Simulation summary

DFT-LDA gives Cs$_2$TiClBr$_5$ (I4mm, no. 107) (remark: doubtful) a CBM effective mass of 2.25 m0.